{"formula": "TlGaSeTe", "sg": "P3m1", "xc": "r²SCAN+D3(BJ)", "remark": "doubtful: the gap is so narrow that the bands may be crossed or inverted", "calculated band gap [eV]": 0.11}